First-principles data

According to PW91, MnTe (manganese monotelluride) [No. 225] (ISPIN = 1) (remark: doubtful: it includes the strain energy of another functional's geometry) has an energy referenced to the solution from a ferromagnetic initial guess of 1441 meV per Mn atom.
According to r²SCAN, Mn2Sb (dimanganese antimonide) [No. 129] (AFM, alternating (110) planes) (remark: doubtful: it includes the strain energy of another functional's geometry) has an energy referenced to the solution from a ferromagnetic initial guess of -87.69 meV per Mn atom.
At the MS2 level, MnSeO4 (manganese(II) selenate) [No. 63] (ISPIN = 1) (remark: doubtful: it includes the strain energy of another functional's geometry) shows an energy referenced to the solution from a ferromagnetic initial guess of 590.6 meV per Mn atom.
According to GGA-PBEsol, AlMn3C [No. 221] (ISPIN = 1) (remark: doubtful: it includes the strain energy of another functional's geometry) has an energy referenced to the solution from a ferromagnetic initial guess of 119.6 meV per Mn atom.
According to revPBE+U, Mn2O3 (manganic oxide) [No. 167] (ISPIN = 1) (remark: doubtful: it includes the strain energy of another functional's geometry) has an energy referenced to the solution from a ferromagnetic initial guess of 2183 meV per Mn atom.
At the PBE+U level, ZnMnO2 [No. 156] (AFM, alternating (10-11) planes) (remark: doubtful: it includes the strain energy of another functional's geometry) shows an energy referenced to the solution from a ferromagnetic initial guess of -10.41 meV per Mn atom.
According to GGA-PBE, MnS2 (manganese disulphide) [No. 227] (AFM, alternating (001) planes) (remark: doubtful: it includes the strain energy of another functional's geometry) has an energy referenced to the solution from a ferromagnetic initial guess of 44.79 meV per Mn atom.
According to MS2, SnGaMn6 [No. 187] (AFM, alternating (0001) planes) (remark: doubtful: it includes the strain energy of another functional's geometry) has an energy referenced to the solution from a ferromagnetic initial guess of -28.54 meV per Mn atom.
At the DFT-LDA level, Sn6Mn6Mg [No. 191] (ISPIN = 1) (remark: doubtful: it includes the strain energy of another functional's geometry) shows an energy referenced to the solution from a ferromagnetic initial guess of 187.8 meV per Mn atom.
At the GGA-PBE level, Mn8Zr3Si [No. 156] (ISPIN = 1) (remark: doubtful: it includes the strain energy of another functional's geometry) shows an energy referenced to the solution from a ferromagnetic initial guess of 3.16 meV per Mn atom.
At the RPBE level, L12 Zn3Mn (AFM, alternating (001) planes) (remark: doubtful: it includes the strain energy of another functional's geometry) shows an energy referenced to the solution from a ferromagnetic initial guess of -51.43 meV per Mn atom.
At the WC level, AlMn2Nb [No. 225] (ISPIN = 1) (remark: doubtful: it includes the strain energy of another functional's geometry) shows an energy referenced to the solution from a ferromagnetic initial guess of 91.43 meV per Mn atom.
According to GGA-PBE, MnSbS2Br [No. 12] (ISPIN = 1) (remark: doubtful: it includes the strain energy of another functional's geometry) has an energy referenced to the solution from a ferromagnetic initial guess of 1360 meV per Mn atom.
At the WC level, CaMn2Pb2 [I4/mmm] (spins alternating (100) planes) (remark: doubtful: it includes the strain energy of another functional's geometry) shows an energy referenced to the solution from a ferromagnetic initial guess of -121.7 meV per Mn atom.
According to optB88-vdW, Mn2ScInO6 [No. 164] (ISPIN = 1) (remark: doubtful: it includes the strain energy of another functional's geometry) has an energy referenced to the solution from a ferromagnetic initial guess of 1003 meV per Mn atom.
According to revPBE, hollandite-type manganese(IV) oxide (ISPIN = 1) (remark: doubtful: it includes the strain energy of another functional's geometry) has an energy referenced to the solution from a ferromagnetic initial guess of 905.4 meV per Mn atom.
According to MS2, Sn6Mn6Hf [No. 191] (ISPIN = 1) (remark: doubtful: it includes the strain energy of another functional's geometry) has an energy referenced to the solution from a ferromagnetic initial guess of 693.0 meV per Mn atom.
At the AM05 level, Mn2Th [No. 194] (AFM, alternating (11-20) planes) (remark: doubtful: it includes the strain energy of another functional's geometry) shows an energy referenced to the solution from a ferromagnetic initial guess of 29.22 meV per Mn atom.
According to DFT-LDA, Mn2YBaO5 [No. 123] (ISPIN = 1) (remark: doubtful: it includes the strain energy of another functional's geometry) has an energy referenced to the solution from a ferromagnetic initial guess of 661.0 meV per Mn atom.
At the PBE+U level, pyrochlore Mn2Y2O7 (ISPIN = 1) (remark: doubtful: it includes the strain energy of another functional's geometry) shows an energy referenced to the solution from a ferromagnetic initial guess of 2952 meV per Mn atom.
According to GGA-PBE, Mn2Na2PAs [No. 99] (ISPIN = 1) (remark: doubtful: it includes the strain energy of another functional's geometry) has an energy referenced to the solution from a ferromagnetic initial guess of 187.7 meV per Mn atom.
At the DFT-LDA level, double perovskite Mn2LaBaO6 (ISPIN = 1) (remark: doubtful: it includes the strain energy of another functional's geometry) shows an energy referenced to the solution from a ferromagnetic initial guess of 679.6 meV per Mn atom.
According to GGA-PBEsol, MnSO4 [Cmcm] (no spin) has an energy referenced to the solution from a ferromagnetic initial guess of 2250 meV per Mn atom.
At the HSE level, MnNa5O5 [No. 15] (ISPIN = 1) (remark: doubtful: it includes the strain energy of another functional's geometry) shows an energy referenced to the solution from a ferromagnetic initial guess of 1856 meV per Mn atom.
At the r²SCAN level, Sn6Mn6Sc [No. 191] (AFM, alternating (0001) planes) (remark: doubtful: it includes the strain energy of another functional's geometry) shows an energy referenced to the solution from a ferromagnetic initial guess of 14.49 meV per Mn atom.
At the r²SCAN level, MnSiN2 [Pna21] (no spin) shows an energy referenced to the solution from a ferromagnetic initial guess of 2352 meV per Mn atom.
According to WC, Mn6AlBSb [P-6] (spins alternating (0001) planes) (remark: doubtful: it includes the strain energy of another functional's geometry) has an energy referenced to the solution from a ferromagnetic initial guess of -1.86 meV per Mn atom.
According to GGA-PBE, MnPtAs [F-43m] (spins alternating (001) planes) (remark: doubtful: it includes the strain energy of another functional's geometry) has an energy referenced to the solution from a ferromagnetic initial guess of 122.5 meV per Mn atom.
At the PBE+U level, BiMn2SbO6 [R3] (no spin) (remark: doubtful: it includes the strain energy of another functional's geometry) shows an energy referenced to the solution from a ferromagnetic initial guess of 3697 meV per Mn atom.
According to GGA-PBEsol, Ta2SnMnO8 [No. 12] (ISPIN = 1) has an energy referenced to the solution from a ferromagnetic initial guess of 1641 meV per Mn atom.
According to LDA (VWN), ordered MnGa0.6Al0.4 [No. 12] (ISPIN = 1) (remark: doubtful: it includes the strain energy of another functional's geometry) has an energy referenced to the solution from a ferromagnetic initial guess of 209.0 meV per Mn atom.
According to SCAN, MnNa6Te4 [No. 186] (AFM, alternating (0001) planes) (remark: doubtful: it includes the strain energy of another functional's geometry) has an energy referenced to the solution from a ferromagnetic initial guess of -0.56 meV per Mn atom.